Q: What does HSE give for Al1 Ga5 P4 Sb2 (P3m1) (remark: doubtful: it includes the strain energy of another functional's geometry)?
A: The ΔEf is -0.36 eV per atom.

Q: What does HSE give for Mn1 Nb2 O6 (P42/mnm)?
A: The theoretical band gap Eg is 2.30 eV.

Q: What does r²SCAN give for Ga2 Mg1 Rh2 Y1 (P-3m1)?
A: The bulk modulus K is 109 GPa.

Task: estimate the r2SCAN+D3(BJ) result for Mo1 S7 Se1 W3 (P3m1).
Answer: atomic volume 18.2 Å^3/atom

Q: What does GGA-PBEsol give for Fe1 Mg1 Mn1 V1 (F-43m) (remark: doubtful)?
A: The magnetic moment per atom is 0.49 Bohr magnetons per atom.

Q: What does DFT-LDA give for Cu2MnGa (Fm-3m) (spins tetrahedral)?
A: The largest atomic spin magnetic moment is 3.207 μ_B and the energy relative to the ferromagnetically initialized state is 97.55 meV per Mn atom.

Task: estimate the PET-OMAD-S (machine-learned potential) result for C1 Ge10 Si1 (Cm) (remark: without LO-TO splitting).
Answer: highest phonon wavenumber at q = 0 (without LO–TO splitting) 541 cm-1

Q: What does SCAN give for S1 Sn3 (Pmm2) (+1% biaxial strain in the (001) plane) (remark: doubtful: the k-mesh, or the interpolation on it, may be too coarse)?
A: The DOS within ~0.2 eV of EF is 0.361 states/eV per atom and the average band velocity magnitude at EF is 8.058 10⁵ m/s.